We ran MACE-MPA-0 (machine-learned potential) on CaIrIn in Pnma, #62 and found that its G_Hill is 29.32 GPa, its isotropic Young's modulus in the Voigt–Reuss–Hill (VRH) scheme is 78.17 GPa, its isotropic Poisson ratio (VRH) is 0.333, its longitudinal wave velocity of the polycrystalline aggregate is 3.701 km s⁻¹, its transverse sound velocity v_t of the polycrystalline aggregate is 1.851 km s⁻¹ and its θ_D^el is 219.1 K.

We ran MACE-MPA-0 (machine-learned potential) on Ba5Hf4O13 in I4/mmm, #139 and found that its G_Hill is 78.92 GPa, its isotropic Young's modulus in the Voigt–Reuss–Hill (VRH) scheme is 199.2 GPa, its elastic constant C11 is 266.7 GPa, its elastic constant C12 is 76.31 GPa, its elastic constant C13 is 80.31 GPa and its elastic constant C33 is 250.2 GPa.

When Sn2SBr2 in R-3m, #166 is calculated with DFT-LDA, the G_Hill is 16.45 GPa, the isotropic Young's modulus in the Voigt–Reuss–Hill (VRH) scheme is 42.72 GPa, the elastic constant C11 is 62.79 GPa, the elastic constant C12 is 22.03 GPa and the elastic constant C13 is 26.08 GPa.

We ran PET-OMat-S (machine-learned potential) on Y4HfRh5 in P4/mmm, #123 and found that its G_Hill is 38.35 GPa, its isotropic Young's modulus in the Voigt–Reuss–Hill (VRH) scheme is 103.7 GPa, its elastic constant C11 is 172.3 GPa, its elastic constant C12 is 87.38 GPa, its elastic constant C13 is 94.48 GPa and its elastic constant C33 is 159.0 GPa.

When Al2In4SbPAs4 in Cm, #8 is calculated with GGA-PBEsol, the G_Hill is 29.74 GPa, the isotropic Young's modulus in the Voigt–Reuss–Hill (VRH) scheme is 76.51 GPa, the isotropic Poisson ratio (VRH) is 0.286, the empirically estimated Vickers hardness is 4.491 GPa and the longitudinal wave velocity of the polycrystalline aggregate is 4.459 km s⁻¹.

We ran MACE-MPA-0 (machine-learned potential) on ScPd2Ga4 in R-3m, #166 and found that its G_Hill is 26.08 GPa, its isotropic Young's modulus in the Voigt–Reuss–Hill (VRH) scheme is 71.41 GPa, its elastic constant C11 is 134.8 GPa, its elastic constant C12 is 82.08 GPa, its elastic constant C13 is 66.58 GPa and its elastic constant C33 is 122.8 GPa.

We ran PET-MAD-S 1.6 (machine-learned potential) on Ti2ZrTaW4Si4 in Amm2, #38 and found that its G_Hill is 115.8 GPa, its isotropic Young's modulus in the Voigt–Reuss–Hill (VRH) scheme is 291.6 GPa, its isotropic Poisson ratio (VRH) is 0.259, its longitudinal wave velocity of the polycrystalline aggregate is 5.652 km s⁻¹, its transverse sound velocity v_t of the polycrystalline aggregate is 3.223 km s⁻¹ and its θ_D^el is 431.5 K.

When 1T-TiS2 is calculated with r2SCAN+D3(BJ), the G_Hill is 32.21 GPa, the isotropic Young's modulus in the Voigt–Reuss–Hill (VRH) scheme is 77.67 GPa, the elastic constant C11 is 157.0 GPa, the elastic constant C12 is 31.39 GPa, the elastic constant C13 is 10.77 GPa and the elastic constant C33 is 47.15 GPa.